Ni4Ir intermetallic [I4/m] was studied in r2SCAN, where its elastic constant (C11) equals 353 GPa, its elastic constant (C12) equals 168 GPa, its elastic constant (C13) equals 195 GPa, its elastic constant (C33) equals 325 GPa, its elastic constant (C44) equals 145 GPa and its elastic constant (C66) equals 122 GPa.
Sc2Pt2In3Ga intermetallic [Cm] was studied in r2SCAN, where its elastic constant (C46) equals -0.5 GPa.